DFT results

At the r²SCAN (VASP, relaxed, arrangements: 3) level, the Si(110)/SiO2 interface (model A, ε = -0.1%) with Si hopping via O-Si⁴⁺-O around site 12 (θ(Si-O-Si) = 131°, 129°) shows a defect formation energy E_form, taking the atom in crystalline silicon as the reference of 3.81 eV.
According to HSE06 hybrid DFT, the Si⁰–Ge–O diffusion pathway of B, with Ge substituted for Si²⁺, in the -5.0%-strained Si(001)/SiO2 interface model A (entry 32: Si–Si distance 2.36 Å, Si–O–Si angle 142°) has a defect formation energy E_form, taking the atom in crystalline silicon as the reference of 3.20 eV and a reaction energy ΔE for the diffusion step of -0.720 eV.
At the HSE06 (CP2K, on relaxed structures, cutoff ry: 1200, force limit: 0.015) level, the Bi hop via Si(0)-Si(I)-O (entry 66, Si-Si distance 2.44 Å, Si-O-Si angle 167°) in model B of the Si(001)-SiO2 interface shows a defect formation energy E_form, taking the atom in crystalline silicon as the reference of 1.96 eV.
At the HSE06 hybrid DFT level, Be hopping along O-Si⁴⁺-O in amorphous SiO2, model A (around 40: Si-O-Si 128° and 128°) shows a defect formation energy E_form, taking the atom in crystalline silicon as the reference of 0.29 eV.